Computed values

Ba2MoO3F4 [Cc], electrons by r2SCAN + SOC -> Seebeck coefficient at 900 K (doping 1e+18 per cm³) -792 μV/K, Seebeck coefficient at 900 K (doping 1e+19 per cm³) -594 μV/K, Seebeck coefficient at 900 K (doping 1e+20 per cm³) -395 μV/K, Seebeck coefficient at 900 K (doping 1e+21 per cm³) -198 μV/K
K2O2 [Cmce], T = 300 K by r²SCAN -> median free path (heat carriers) 17 nm, median speed (heat carriers) 2.6 km/s, median lifetime (heat carriers) 5.8 ps
LaMnGe [P4/nmm] by GGA-PBEsol -> resistivity at 300 K (a) 120 μΩ cm, resistivity at 300 K (c) 100 μΩ cm
Zr2Mo2C3 [C2/m] by r²SCAN -> volume 13.2 Å³/atom
Zn2MnO3 [Cc] by r2SCAN+U -> vibrational free energy (50 K) 57 meV/atom, vibrational free energy (100 K) 55 meV/atom, vibrational free energy (200 K) 44 meV/atom, vibrational free energy (298 K) 25 meV/atom, vibrational free energy (600 K) -73 meV/atom, vibrational free energy (1000 K) -258 meV/atom
Rb2Hg2PdCl8 [C2/m], p-type carriers by HSE06 + SOC -> Seebeck coefficient at 300 K (doping 1e+18 per cm³) 681 μV/K, Seebeck coefficient at 300 K (doping 1e+19 per cm³) 483 μV/K, Seebeck coefficient at 300 K (doping 1e+20 per cm³) 284 μV/K, Seebeck coefficient at 300 K (doping 1e+21 per cm³) 84 μV/K
ZnInRhO4 [Imma] by r²SCAN -> rms displacement along one axis at 298 K (Zn) 0.078 Å, rms displacement along one axis at 298 K (In) 0.068 Å, rms displacement along one axis at 298 K (Rh) 0.055 Å, rms displacement along one axis at 298 K (O) 0.072 Å
TiNbMo [P3m1] by r²SCAN -> plasma energy 5.1 eV, root mean square Fermi speed 0.38 ×10⁶ m/s, states of both spins at Fermi level 1.16 per eV per atom, electron phonon coupling lambda 0.78, transport electron phonon coupling 0.72, phonon energy below which half of the transport coupling lies 20 meV